Crystal, Space group, System, Method, Remark, Result
monoclinic hafnium oxide, P21/c, "phosphorus at the hafnium position, total spin moment of 1 μB in the 0 charge state and 0 μB in the -1 charge state", r²SCAN, one charge is never the lowest (negative U); such values missed their lab check, emission bandwidth at 0 K for electron capture by a center of charge 0 0.61 eV
4H-silicon carbide, P63mc, "antisite carbon on the silicon sublattice paired with a hydrogen interstitial, Si(k) site, total magnetization 1 μ_B (q = 0) and 0 μ_B (q = -1)", HISS, such values missed their lab check, emission FWHM at 0 K for hole capture in charge state -1 0.35 eV
diamond cubic silicon, Fd-3m, "aluminum–vacancy pair, total spin moment of 1 μB in the 0 charge state and 2 μB in the -1 charge state", r²SCAN, the spin is unsure; such values missed their lab check, emission bandwidth at 0 K for electron capture by a center of charge 0 0.06 eV; emission FWHM at 0 K for hole capture in charge state -1 0.05 eV
β-Si3N4, P63/m, "Se on N's site, on the N site with 3 Si neighbours at a mean 1.73 Å, net spin 1 μB at charge +2 and 0 μB at charge +1, in a metastable form at charge +1", HISS, such values missed their lab check, emission bandwidth at 0 K for electron capture by a center of charge +2 0.64 eV